compound & symmetry & case & functional & remark & result \\
\hline
Sc2MnGe2 & P4/mbm & (100) surface, 13.0 Å film & HISS & not the ground state; doubtful: it includes the strain energy of another functional's geometry & surface energy 1.6 J/m2 \\
Pb2STe & R-3m & - & MS-B86bl & - & calculated widest gap near the Fermi level 0.625 eV; calculated gap between filled and empty levels 0.625 eV \\
RhPoAt & C2/m, monoclinic & sheet, 2 monolayers & N12-SX & - & ionization energy 4.5 eV \\
La3Zn2 & I4/mmm & (101) surface, 7.3 Å film & DFT-PBEsol & doubtful: this method may have relaxed the cell to another structure than the given one & density of states within about 0.2 eV of the Fermi level 1.331 states/eV per atom \\